Relaxed structures from a DFT study of these cases:
- methoxo(methyl)bis(methylcyclopentadienyl)hafnium adsorbed on Si(100)-(2×1), with one NH2 and one H on each dimer, and every NH2 on the same side of the row
- the reaction N-H* + Hf(MeCp)2Me(OMe) → N-Hf(MeCp)2(OMe)* + CH4 (Hf(MeCp)2Me(OMe) = methoxo(methyl)bis(methylcyclopentadienyl)hafnium) on Si(100)-(2×1), with one NH2 and one H on each dimer, and every NH2 on the same side of the row
- the reaction N-H* + Hf(MeCp)2Me(OMe) → N-Hf(MeCp)2Me* + MeOH (Hf(MeCp)2Me(OMe) = methoxo(methyl)bis(methylcyclopentadienyl)hafnium) on Si(100)-(2×1), with one NH2 and one H on each dimer, and every NH2 on the same side of the row
- the reaction Si-H* + Hf(MeCp)2Me(OMe) → Si-Hf(MeCp)2(OMe)* + CH4 (Hf(MeCp)2Me(OMe) = methoxo(methyl)bis(methylcyclopentadienyl)hafnium) on Si(100)-(2×1), with one NH2 and one H on each dimer, and every NH2 on the same side of the row

They can include metastable forms and reference structures, such as a clean host or a free molecule. Learned potentials proposed many of the starting structures, and made any amorphous part.

A slab (H28N4Si56), relaxed in r2SCAN+rVV10 with the first 32 atoms held:
88
Lattice="10.8715 0 0 0 10.8715 0 0 0 35" pbc="T T F"
H 0.806 0.806 6.006
H 6.239 0.804 6
H 1.912 1.912 6.006
H 7.35 1.914 6
H 3.524 3.524 6.006
H 8.957 3.522 6
H 4.63 4.63 6.006
H 10.068 4.632 6
H 0.804 6.239 6
H 6.242 6.242 6.006
H 7.348 7.348 6.006
H 1.914 7.35 6
H 3.522 8.957 6
H 8.959 8.959 6.006
H 4.632 10.068 6
H 10.066 10.066 6.006
Si 0 0 6.928
Si 5.436 0 6.928
Si 2.718 2.718 6.928
Si 8.154 2.718 6.928
Si 0 5.436 6.928
Si 5.436 5.436 6.928
Si 2.718 8.154 6.928
Si 8.154 8.154 6.928
Si 4.077 1.359 8.287
Si 9.513 1.359 8.287
Si 1.359 4.077 8.287
Si 6.795 4.077 8.287
Si 4.077 6.795 8.287
Si 9.513 6.795 8.287
Si 1.359 9.513 8.287
Si 6.795 9.513 8.287
Si 8.131 0.024 9.644
Si 5.457 2.699 9.644
Si 10.848 2.74 9.643
Si 8.174 5.414 9.644
Si 2.695 5.459 9.645
Si 0.026 8.13 9.642
Si 5.413 8.177 9.644
Si 2.74 10.847 9.643
Si 1.359 1.358 10.917
Si 4.079 4.081 10.924
Si 6.79 6.793 10.923
Si 9.516 9.513 10.916
Si 6.793 1.362 11.081
Si 9.511 4.077 11.079
Si 1.363 6.797 11.084
Si 4.075 9.51 11.081
Si 2.723 2.712 12.233
Si 8.163 8.146 12.23
Si 0.007 10.865 12.237
Si 5.431 5.441 12.252
Si 8.155 2.717 12.482
Si 0.006 5.429 12.474
Si 2.73 8.145 12.489
Si 5.436 10.869 12.476
Si 9.584 1.276 13.72
Si 4.006 1.427 13.727
Si 1.425 3.987 13.717
Si 6.722 4.148 13.732
Si 9.452 6.865 13.72
Si 6.876 9.439 13.708
Si 1.293 9.578 13.724
Si 4.15 6.718 13.761
Si 2.207 0.509 14.938
Si 4.93 3.22 14.944
Si 7.653 5.946 14.935
Si 10.358 8.67 14.928
Si 0.483 2.203 14.966
Si 3.201 4.902 14.967
Si 5.964 7.67 14.967
Si 8.633 10.384 14.961
H 2.584 0.134 16.339
H 5.296 2.852 16.348
H 8.026 5.577 16.34
H 10.736 8.287 16.327
N 8.096 0.031 16.523
N 10.846 2.52 16.605
N 2.677 5.147 16.617
N 5.724 8.209 16.615
H 9.968 3.016 16.704
H 1.913 5.796 16.758
H 5.05 8.953 16.75
H 8.773 0.502 17.109
H 7.557 10.234 17.059
H 0.668 2.967 17.193
H 3.391 5.321 17.312
H 5.577 7.499 17.319

A slab (C13H44HfN4Si56), relaxed in r2SCAN+rVV10 with the first 32 atoms held:
118
Lattice="10.8715 0 0 0 10.8715 0 0 0 35" pbc="T T F"
H 0.806 0.806 6.006
H 6.239 0.804 6
H 1.912 1.912 6.006
H 7.35 1.914 6
H 3.524 3.524 6.006
H 8.957 3.522 6
H 4.63 4.63 6.006
H 10.068 4.632 6
H 0.804 6.239 6
H 6.242 6.242 6.006
H 7.348 7.348 6.006
H 1.914 7.35 6
H 3.522 8.957 6
H 8.959 8.959 6.006
H 4.632 10.068 6
H 10.066 10.066 6.006
Si 0 0 6.928
Si 5.436 0 6.928
Si 2.718 2.718 6.928
Si 8.154 2.718 6.928
Si 0 5.436 6.928
Si 5.436 5.436 6.928
Si 2.718 8.154 6.928
Si 8.154 8.154 6.928
Si 4.077 1.359 8.287
Si 9.513 1.359 8.287
Si 1.359 4.077 8.287
Si 6.795 4.077 8.287
Si 4.077 6.795 8.287
Si 9.513 6.795 8.287
Si 1.359 9.513 8.287
Si 6.795 9.513 8.287
Si 8.138 0.022 9.644
Si 5.463 2.698 9.647
Si 10.849 2.741 9.648
Si 8.183 5.402 9.639
Si 2.691 5.462 9.641
Si 5.41 8.177 9.639
Si 2.729 10.854 9.642
Si 0.024 8.134 9.652
Si 1.348 1.356 10.933
Si 4.07 4.081 10.914
Si 6.796 6.784 10.895
Si 9.525 9.527 10.934
Si 6.819 1.37 11.081
Si 9.519 4.076 11.092
Si 1.351 6.783 11.092
Si 4.06 9.511 11.067
Si 2.716 2.718 12.233
Si 5.437 5.439 12.221
Si 8.171 8.123 12.202
Si 10.865 0.02 12.289
Si 5.442 10.869 12.43
Si 8.191 2.711 12.51
Si 0.009 5.414 12.512
Si 2.705 8.151 12.478
Si 6.87 9.426 13.632
Si 4.038 1.434 13.679
Si 6.724 4.15 13.7
Si 4.151 6.729 13.708
Si 9.444 6.871 13.737
Si 1.276 9.572 13.748
Si 9.623 1.314 13.834
Si 1.432 3.955 13.763
Si 2.29 0.477 14.911
Si 4.938 3.228 14.91
Si 3.221 4.947 14.927
Si 7.612 5.963 14.908
Si 5.941 7.689 14.922
Si 8.569 10.389 14.936
Si 10.315 8.686 14.964
Si 0.587 2.189 15.145
H 2.836 0.036 16.229
H 5.338 2.847 16.302
H 7.894 5.604 16.333
H 10.674 8.288 16.359
N 2.705 5.491 16.498
N 7.928 10.829 16.498
H 7.598 0.909 16.588
N 5.669 8.21 16.576
H 10.856 3.65 16.748
N 0.363 2.705 16.792
H 4.862 8.796 16.752
H 7.226 10.188 16.856
H 3.337 6.097 17.005
H 2.357 4.763 17.11
H 0.982 10.331 17.158
H 0.244 5.789 17.257
H 5.75 7.515 17.306
H 9.503 5.079 17.493
H 3.445 1.682 17.748
H 9.459 0.204 18.046
C 10.352 5.542 17.998
C 0.764 10.653 18.163
H 3.461 3.358 18.269
H 3.596 10.423 18.279
H 9.992 6.491 18.407
C 3.109 2.358 18.541
C 10.36 0.161 18.643
Hf 0.871 2.24 18.778
C 0.009 4.675 19.088
H 2.157 5.22 19.183
C 3.093 10.191 19.219
C 1.689 10.692 19.235
H 3.094 9.103 19.34
H 3.654 2.078 19.45
C 1.329 4.654 19.579
H 9.066 3.578 19.777
C 10.121 3.784 19.894
C 10.494 0.464 20.01
H 3.683 10.616 20.03
C 0.982 0.277 20.372
H 9.696 0.784 20.663
C 1.385 3.798 20.706
C 0.093 3.285 20.919
H 2.265 3.578 21.291
H 1.411 0.428 21.353
H 10.676 2.613 21.709

A slab (C13H44HfN4Si56), relaxed in r2SCAN+rVV10 with the first 32 atoms held:
118
Lattice="10.8715 0 0 0 10.8715 0 0 0 35" pbc="T T F"
H 0.806 0.806 6.006
H 6.239 0.804 6
H 1.912 1.912 6.006
H 7.35 1.914 6
H 3.524 3.524 6.006
H 8.957 3.522 6
H 4.63 4.63 6.006
H 10.068 4.632 6
H 0.804 6.239 6
H 6.242 6.242 6.006
H 7.348 7.348 6.006
H 1.914 7.35 6
H 3.522 8.957 6
H 8.959 8.959 6.006
H 4.632 10.068 6
H 10.066 10.066 6.006
Si 0 0 6.928
Si 5.436 0 6.928
Si 2.718 2.718 6.928
Si 8.154 2.718 6.928
Si 0 5.436 6.928
Si 5.436 5.436 6.928
Si 2.718 8.154 6.928
Si 8.154 8.154 6.928
Si 4.077 1.359 8.287
Si 9.513 1.359 8.287
Si 1.359 4.077 8.287
Si 6.795 4.077 8.287
Si 4.077 6.795 8.287
Si 9.513 6.795 8.287
Si 1.359 9.513 8.287
Si 6.795 9.513 8.287
Si 8.133 0.024 9.643
Si 5.459 2.697 9.646
Si 10.848 2.741 9.646
Si 8.181 5.409 9.642
Si 2.692 5.46 9.642
Si 0.023 8.13 9.646
Si 5.413 8.177 9.641
Si 2.736 10.854 9.642
Si 1.358 1.363 10.926
Si 4.071 4.077 10.917
Si 6.797 6.79 10.909
Si 9.517 9.518 10.922
Si 6.808 1.367 11.083
Si 9.515 4.076 11.089
Si 1.351 6.783 11.086
Si 4.072 9.515 11.072
Si 0.002 0.006 12.249
Si 2.713 2.725 12.245
Si 5.44 5.43 12.225
Si 8.164 8.139 12.223
Si 5.44 0.004 12.458
Si 8.175 2.713 12.5
Si 0.01 5.411 12.504
Si 2.717 8.147 12.464
Si 4.02 1.439 13.705
Si 6.72 4.147 13.722
Si 4.158 6.728 13.699
Si 9.442 6.86 13.727
Si 6.872 9.439 13.683
Si 1.285 9.571 13.716
Si 9.623 1.299 13.766
Si 1.443 3.983 13.775
Si 2.253 0.477 14.915
Si 4.93 3.225 14.944
Si 7.612 5.966 14.917
Si 5.929 7.689 14.938
Si 10.342 8.673 14.928
Si 8.612 10.398 14.939
Si 3.25 4.962 14.966
Si 0.543 2.194 15.075
H 2.744 0.009 16.245
H 5.303 2.847 16.345
H 7.934 5.608 16.329
H 10.728 8.287 16.325
N 7.988 0.056 16.468
H 10.509 3.597 16.539
N 3.011 5.519 16.599
N 5.614 8.217 16.577
H 5.054 9.059 16.646
N 0.109 2.703 16.683
H 2.441 6.349 16.711
H 8.552 0.674 17.035
H 7.488 10.251 17.032
H 10.325 5.639 17.071
H 0.368 10.635 17.057
H 5.197 7.51 17.174
H 2.736 4.834 17.291
H 8.253 3.58 17.377
C 0.487 0.023 18.098
C 10.081 5.824 18.121
H 9.316 6.606 18.123
H 2.613 0.667 18.23
C 8.697 3.618 18.362
H 0.098 6.232 18.604
C 1.666 0.491 18.716
Hf 0.002 2.388 18.74
H 2.71 3.229 18.845
C 9.599 4.603 18.835
H 9.328 10.519 18.929
H 1.676 4.66 19.016
C 10.341 10.857 19.078
H 7.836 1.806 19.325
C 1.805 3.619 19.327
C 8.489 2.664 19.385
C 1.403 0.708 20.093
C 9.929 4.252 20.17
C 0.041 0.404 20.307
H 2.009 3.649 20.402
C 9.245 3.071 20.515
H 3.229 1.641 20.723
H 10.603 4.806 20.806
C 2.408 1.059 21.138
H 10.403 0.453 21.257
H 9.286 2.57 21.469
H 2.83 0.146 21.569
H 1.962 1.632 21.952

A slab (H28N4Si56), relaxed in r2SCAN+rVV10 with the first 32 atoms held:
88
Lattice="10.8715 0 0 0 10.8715 0 0 0 35" pbc="T T F"
H 0.806 0.806 6.006
H 6.239 0.804 6
H 1.912 1.912 6.006
H 7.35 1.914 6
H 3.524 3.524 6.006
H 8.957 3.522 6
H 4.63 4.63 6.006
H 10.068 4.632 6
H 0.804 6.239 6
H 6.242 6.242 6.006
H 7.348 7.348 6.006
H 1.914 7.35 6
H 3.522 8.957 6
H 8.959 8.959 6.006
H 4.632 10.068 6
H 10.066 10.066 6.006
Si 0 0 6.928
Si 5.436 0 6.928
Si 2.718 2.718 6.928
Si 8.154 2.718 6.928
Si 0 5.436 6.928
Si 5.436 5.436 6.928
Si 2.718 8.154 6.928
Si 8.154 8.154 6.928
Si 4.077 1.359 8.287
Si 9.513 1.359 8.287
Si 1.359 4.077 8.287
Si 6.795 4.077 8.287
Si 4.077 6.795 8.287
Si 9.513 6.795 8.287
Si 1.359 9.513 8.287
Si 6.795 9.513 8.287
Si 8.132 0.024 9.645
Si 5.46 2.696 9.643
Si 10.848 2.741 9.645
Si 8.176 5.411 9.642
Si 2.695 5.459 9.644
Si 0.024 8.133 9.644
Si 5.413 8.177 9.643
Si 2.736 10.851 9.644
Si 1.354 1.358 10.925
Si 4.079 4.078 10.919
Si 6.794 6.79 10.915
Si 9.517 9.517 10.921
Si 6.799 1.364 11.084
Si 9.509 4.075 11.083
Si 1.358 6.794 11.081
Si 4.074 9.514 11.078
Si 2.724 2.713 12.234
Si 5.44 5.433 12.24
Si 8.166 8.139 12.225
Si 10.869 0.003 12.253
Si 5.439 0 12.472
Si 8.16 2.715 12.494
Si 0.003 5.427 12.478
Si 2.724 8.149 12.478
Si 4.017 1.434 13.725
Si 1.449 4.01 13.719
Si 6.721 4.149 13.733
Si 4.164 6.73 13.728
Si 9.448 6.863 13.725
Si 6.88 9.435 13.693
Si 1.289 9.575 13.725
Si 9.595 1.296 13.758
Si 2.223 0.498 14.929
Si 4.923 3.23 14.95
Si 7.645 5.949 14.939
Si 10.353 8.67 14.932
Si 0.544 2.228 14.973
Si 3.231 4.955 14.966
Si 5.957 7.678 14.96
Si 8.623 10.383 14.957
H 2.592 0.129 16.336
H 5.294 2.854 16.349
H 8.022 5.578 16.342
H 10.732 8.288 16.332
N 8.006 10.846 16.509
N 0.312 2.71 16.636
N 2.894 5.46 16.602
N 5.66 8.22 16.596
H 2.41 6.344 16.695
H 5.086 9.051 16.678
H 10.499 3.43 16.827
H 7.494 10.14 17.024
H 8.574 0.532 17.128
H 2.426 4.77 17.179
H 5.302 7.517 17.232
H 0.246 1.982 17.334

A slab (C13H44HfN4OSi56), relaxed in r2SCAN+rVV10 with the first 32 atoms held:
119
Lattice="10.8715 0 0 0 10.8715 0 0 0 35" pbc="T T F"
H 0.806 0.806 6.006
H 6.239 0.804 6
H 1.912 1.912 6.006
H 7.35 1.914 6
H 3.524 3.524 6.006
H 8.957 3.522 6
H 4.63 4.63 6.006
H 10.068 4.632 6
H 0.804 6.239 6
H 6.242 6.242 6.006
H 7.348 7.348 6.006
H 1.914 7.35 6
H 3.522 8.957 6
H 8.959 8.959 6.006
H 4.632 10.068 6
H 10.066 10.066 6.006
Si 0 0 6.928
Si 5.436 0 6.928
Si 2.718 2.718 6.928
Si 8.154 2.718 6.928
Si 0 5.436 6.928
Si 5.436 5.436 6.928
Si 2.718 8.154 6.928
Si 8.154 8.154 6.928
Si 4.077 1.359 8.287
Si 9.513 1.359 8.287
Si 1.359 4.077 8.287
Si 6.795 4.077 8.287
Si 4.077 6.795 8.287
Si 9.513 6.795 8.287
Si 1.359 9.513 8.287
Si 6.795 9.513 8.287
Si 8.128 0.028 9.644
Si 10.846 2.742 9.642
Si 8.186 5.404 9.64
Si 2.697 5.457 9.645
Si 0.023 8.13 9.647
Si 5.416 8.175 9.637
Si 2.734 10.858 9.644
Si 5.455 2.698 9.65
Si 1.351 1.369 10.926
Si 4.068 4.074 10.933
Si 6.804 6.789 10.902
Si 9.514 9.522 10.916
Si 6.802 1.37 11.09
Si 9.514 4.067 11.09
Si 1.353 6.78 11.084
Si 4.081 9.52 11.063
Si 10.864 0.01 12.245
Si 5.462 5.425 12.224
Si 8.164 8.144 12.217
Si 2.691 2.73 12.262
Si 2.731 8.151 12.446
Si 5.434 0.006 12.469
Si 8.173 2.707 12.512
Si 0.014 5.399 12.497
Si 3.996 1.436 13.714
Si 6.732 4.149 13.746
Si 4.175 6.732 13.675
Si 9.452 6.854 13.699
Si 6.877 9.441 13.69
Si 1.305 9.581 13.685
Si 9.61 1.281 13.784
Si 1.419 3.981 13.807
Si 2.22 0.482 14.931
Si 4.902 3.241 14.923
Si 3.237 4.993 14.944
Si 7.643 5.981 14.925
Si 5.938 7.685 14.938
Si 10.39 8.649 14.884
Si 8.658 10.325 14.948
Si 0.478 2.205 15.124
H 2.725 10.823 16.233
H 5.23 2.848 16.325
H 8.039 5.678 16.337
H 10.762 8.301 16.295
H 9.775 2.918 16.534
N 3.009 5.638 16.542
H 2.708 6.604 16.55
N 5.623 8.213 16.578
N 8.127 10.618 16.582
N 10.733 2.61 16.703
H 5.064 9.055 16.66
H 7.74 3.68 16.947
H 7.538 9.887 16.969
H 7.715 1.918 17.196
H 3.007 2.123 17.239
H 2.436 5.12 17.208
H 5.227 7.505 17.188
H 8.852 10.865 17.244
C 7.632 2.887 17.689
H 0.07 6.38 17.668
H 1.268 0.149 17.861
H 6.609 2.962 18.069
C 2.551 1.95 18.204
C 1.649 0.9 18.535
H 4.127 4.162 18.508
O 1.063 4.824 18.599
C 0.634 6.154 18.581
H 1.499 6.827 18.621
Hf 0.311 3.001 18.723
C 8.581 3.056 18.821
H 8.887 5.247 18.84
C 9.063 4.289 19.306
C 2.806 2.711 19.365
H 10.866 6.387 19.442
C 3.752 3.856 19.484
H 8.843 0.987 19.605
C 9.055 2.044 19.694
C 1.321 1.034 19.894
H 3.27 4.723 19.939
H 4.607 3.576 20.107
H 0.654 0.393 20.45
C 2.007 2.173 20.4
C 9.783 4.053 20.507
C 9.761 2.668 20.755
H 10.283 4.797 21.109
H 1.966 2.542 21.415
H 10.221 2.169 21.593

A slab (C13H44HfN4OSi56), relaxed in r2SCAN+rVV10 with the first 32 atoms held:
119
Lattice="10.8715 0 0 0 10.8715 0 0 0 35" pbc="T T F"
H 0.806 0.806 6.006
H 6.239 0.804 6
H 1.912 1.912 6.006
H 7.35 1.914 6
H 3.524 3.524 6.006
H 8.957 3.522 6
H 4.63 4.63 6.006
H 10.068 4.632 6
H 0.804 6.239 6
H 6.242 6.242 6.006
H 7.348 7.348 6.006
H 1.914 7.35 6
H 3.522 8.957 6
H 8.959 8.959 6.006
H 4.632 10.068 6
H 10.066 10.066 6.006
Si 0 0 6.928
Si 5.436 0 6.928
Si 2.718 2.718 6.928
Si 8.154 2.718 6.928
Si 0 5.436 6.928
Si 5.436 5.436 6.928
Si 2.718 8.154 6.928
Si 8.154 8.154 6.928
Si 4.077 1.359 8.287
Si 9.513 1.359 8.287
Si 1.359 4.077 8.287
Si 6.795 4.077 8.287
Si 4.077 6.795 8.287
Si 9.513 6.795 8.287
Si 1.359 9.513 8.287
Si 6.795 9.513 8.287
Si 8.128 0.029 9.643
Si 10.846 2.741 9.642
Si 8.185 5.405 9.641
Si 2.697 5.457 9.645
Si 0.023 8.129 9.646
Si 5.416 8.175 9.637
Si 2.735 10.857 9.643
Si 5.455 2.699 9.65
Si 1.351 1.368 10.924
Si 4.068 4.075 10.933
Si 6.803 6.789 10.904
Si 9.514 9.522 10.914
Si 6.803 1.371 11.09
Si 9.514 4.067 11.09
Si 1.353 6.779 11.084
Si 4.081 9.518 11.064
Si 10.865 0.008 12.242
Si 5.461 5.425 12.228
Si 8.164 8.146 12.215
Si 2.691 2.73 12.259
Si 2.731 8.149 12.446
Si 5.436 0.006 12.466
Si 8.174 2.708 12.513
Si 0.014 5.398 12.497
Si 3.998 1.437 13.708
Si 6.732 4.149 13.748
Si 4.173 6.732 13.68
Si 9.452 6.856 13.696
Si 6.877 9.442 13.69
Si 1.303 9.579 13.683
Si 9.613 1.281 13.78
Si 1.419 3.978 13.805
Si 2.226 0.478 14.923
Si 4.901 3.239 14.923
Si 3.235 4.989 14.945
Si 7.643 5.984 14.922
Si 5.939 7.688 14.938
Si 10.388 8.647 14.884
Si 8.659 10.329 14.947
Si 0.483 2.198 15.122
H 2.738 10.816 16.221
H 5.226 2.843 16.326
H 8.041 5.689 16.335
H 10.761 8.291 16.294
H 9.788 2.916 16.537
N 2.994 5.615 16.549
H 2.706 6.586 16.572
N 5.629 8.217 16.579
N 8.131 10.644 16.578
N 10.742 2.594 16.705
H 5.066 9.056 16.662
H 7.814 3.694 16.91
H 7.556 9.911 16.982
H 8.858 0.043 17.229
H 7.679 1.946 17.207
H 2.407 5.092 17.196
H 5.243 7.509 17.193
H 3.011 2.08 17.264
C 7.647 2.931 17.672
H 1.246 0.108 17.815
H 0.268 6.484 17.832
H 6.625 3.084 18.031
C 2.541 1.887 18.218
C 1.626 0.837 18.513
H 3.958 4.23 18.609
O 1.093 4.769 18.632
Hf 0.314 2.959 18.732
C 0.766 6.122 18.74
C 8.588 3.069 18.814
H 8.946 5.253 18.875
H 1.676 6.717 18.89
C 9.093 4.282 19.326
C 2.785 2.617 19.402
H 8.797 0.982 19.565
C 3.74 3.75 19.563
H 0.1 6.315 19.589
C 9.033 2.031 19.674
C 1.276 0.942 19.868
H 4.683 3.386 19.982
H 3.345 4.509 20.239
H 0.59 0.297 20.396
C 1.967 2.062 20.411
C 9.798 4.009 20.527
C 9.745 2.62 20.75
H 10.309 4.731 21.147
H 1.915 2.408 21.434
H 10.186 2.096 21.582

A slab (H28N4Si56), relaxed in r2SCAN+rVV10 with the first 32 atoms held:
88
Lattice="10.8715 0 0 0 10.8715 0 0 0 35" pbc="T T F"
H 0.806 0.806 6.005
H 6.239 0.804 6
H 1.912 1.912 6.005
H 7.35 1.914 6
H 3.524 3.524 6.005
H 8.957 3.522 6
H 4.63 4.63 6.005
H 10.068 4.632 6
H 0.804 6.239 6
H 6.242 6.242 6.005
H 7.348 7.348 6.005
H 1.914 7.35 6
H 3.522 8.957 6
H 8.959 8.959 6.005
H 4.632 10.068 6
H 10.066 10.066 6.005
Si 0 0 6.928
Si 5.436 0 6.928
Si 2.718 2.718 6.928
Si 8.154 2.718 6.928
Si 0 5.436 6.928
Si 5.436 5.436 6.928
Si 2.718 8.154 6.928
Si 8.154 8.154 6.928
Si 4.077 1.359 8.287
Si 9.513 1.359 8.287
Si 1.359 4.077 8.287
Si 6.795 4.077 8.287
Si 4.077 6.795 8.287
Si 9.513 6.795 8.287
Si 1.359 9.513 8.287
Si 6.795 9.513 8.287
Si 8.131 0.023 9.644
Si 5.46 2.698 9.644
Si 10.848 2.741 9.643
Si 8.172 5.412 9.642
Si 2.696 5.459 9.644
Si 0.025 8.133 9.643
Si 5.412 8.176 9.643
Si 2.737 10.848 9.642
Si 1.353 1.354 10.919
Si 4.081 4.081 10.921
Si 6.788 6.79 10.921
Si 9.517 9.516 10.92
Si 6.798 1.363 11.082
Si 9.509 4.076 11.078
Si 1.363 6.799 11.083
Si 4.072 9.511 11.079
Si 2.73 2.702 12.223
Si 8.167 8.138 12.224
Si 10.869 0.002 12.252
Si 5.433 5.438 12.254
Si 8.161 2.716 12.488
Si 0.001 5.432 12.469
Si 2.726 8.151 12.489
Si 5.437 10.867 12.469
Si 4.02 1.432 13.724
Si 1.44 3.995 13.689
Si 6.721 4.142 13.731
Si 9.455 6.868 13.725
Si 6.877 9.433 13.689
Si 1.286 9.578 13.73
Si 9.59 1.293 13.753
Si 4.154 6.729 13.756
Si 2.222 0.504 14.929
Si 4.917 3.237 14.94
Si 7.657 5.94 14.932
Si 10.353 8.673 14.94
Si 0.536 2.23 14.963
Si 3.181 4.943 14.953
Si 5.973 7.669 14.964
Si 8.62 10.38 14.953
H 2.589 0.141 16.338
H 5.288 2.857 16.339
H 8.026 5.574 16.34
H 10.721 8.296 16.341
N 2.544 5.399 16.5
N 7.998 10.844 16.504
N 0.292 2.739 16.622
N 5.732 8.201 16.616
H 10.4 3.38 16.8
H 5.018 8.903 16.766
H 1.966 4.707 16.962
H 7.451 10.144 16.99
H 8.589 0.479 17.146
H 3.131 5.881 17.164
H 0.3 2.02 17.332
H 5.652 7.487 17.327

A slab (C13H44HfN4OSi56), relaxed in r2SCAN+rVV10 with the first 32 atoms held:
119
Lattice="10.8715 0 0 0 10.8715 0 0 0 35" pbc="T T F"
H 0.806 0.806 6.005
H 6.239 0.804 6
H 1.912 1.912 6.005
H 7.35 1.914 6
H 3.524 3.524 6.005
H 8.957 3.522 6
H 4.63 4.63 6.005
H 10.068 4.632 6
H 0.804 6.239 6
H 6.242 6.242 6.005
H 7.348 7.348 6.005
H 1.914 7.35 6
H 3.522 8.957 6
H 8.959 8.959 6.005
H 4.632 10.068 6
H 10.066 10.066 6.005
Si 0 0 6.928
Si 5.436 0 6.928
Si 2.718 2.718 6.928
Si 8.154 2.718 6.928
Si 0 5.436 6.928
Si 5.436 5.436 6.928
Si 2.718 8.154 6.928
Si 8.154 8.154 6.928
Si 4.077 1.359 8.287
Si 9.513 1.359 8.287
Si 1.359 4.077 8.287
Si 6.795 4.077 8.287
Si 4.077 6.795 8.287
Si 9.513 6.795 8.287
Si 1.359 9.513 8.287
Si 6.795 9.513 8.287
Si 8.115 0.041 9.64
Si 5.465 2.701 9.644
Si 2.706 5.447 9.641
Si 8.17 5.406 9.641
Si 0.028 8.135 9.633
Si 2.736 10.846 9.64
Si 10.847 2.739 9.656
Si 5.414 8.179 9.653
Si 1.37 1.355 10.93
Si 4.093 4.076 10.931
Si 6.779 6.767 10.923
Si 9.51 9.53 10.883
Si 6.794 1.382 11.102
Si 9.477 4.06 11.093
Si 1.367 6.789 11.057
Si 4.087 9.54 11.088
Si 10.838 0.017 12.226
Si 2.782 2.674 12.243
Si 8.173 8.14 12.17
Si 5.436 5.418 12.292
Si 0.003 5.416 12.429
Si 2.741 8.14 12.445
Si 5.427 0.052 12.511
Si 8.113 2.735 12.557
Si 1.46 3.988 13.626
Si 6.897 9.441 13.627
Si 1.283 9.564 13.631
Si 9.459 6.862 13.657
Si 9.573 1.289 13.778
Si 4.151 6.737 13.752
Si 4.065 1.509 13.864
Si 6.637 4.132 13.864
Si 2.202 0.452 14.859
Si 0.569 2.227 14.905
Si 3.146 4.964 14.941
Si 7.667 5.986 14.898
Si 5.971 7.726 14.931
Si 10.394 8.64 14.866
Si 8.651 10.307 14.927
Si 4.893 3.28 15.32
H 2.425 10.81 16.243
H 8.179 5.682 16.27
H 10.776 8.257 16.268
N 2.446 5.556 16.442
H 1.978 6.451 16.359
N 5.69 8.418 16.528
H 4.94 9.101 16.541
N 8.022 10.561 16.523
N 0.43 2.823 16.56
H 8.64 2.32 16.704
H 10.655 3.597 16.661
H 1.797 4.888 16.847
H 7.343 9.856 16.804
H 4.689 0.292 17.01
H 5.056 5.882 16.958
H 2.596 1.992 17.219
H 0.201 2.131 17.263
H 5.535 7.777 17.295
H 8.674 10.744 17.272
C 8.448 2.58 17.75
C 4.375 0.805 17.906
H 8.747 3.626 17.909
C 3.281 1.715 18.003
O 7.112 2.371 18.041
H 7.491 5.386 18.016
C 5.272 5.528 17.953
Hf 5.337 3.081 18.207
H 9.083 1.944 18.384
C 6.543 5.258 18.514
H 6.977 -0.001 18.788
H 3.231 5.316 18.78
C 4.293 5.213 18.925
C 5.014 0.737 19.16
C 3.259 2.225 19.309
C 6.183 10.761 19.525
H 5.899 9.706 19.56
H 2.559 2.951 19.693
C 6.361 4.752 19.822
C 4.359 1.661 20.013
C 4.967 4.732 20.069
H 8.291 3.919 20.263
H 6.577 0.166 20.504
C 7.434 4.351 20.78
H 4.612 1.835 21.049
H 4.504 4.399 20.986
H 7.792 5.219 21.342
H 7.069 3.619 21.502
